InGaS2 (P-3m1), sheet, 2 layers | r2SCAN+D3(BJ) | calculated bandgap energy: 2.0 eV
hexagonal lutetium monosulfide(10-10) surface (P63/mmc, No. 194), 12.5 Å slab | BLYP (remark: doubtful: it includes the strain energy of another functional's geometry) | surface energy γ: 0.6 J m⁻²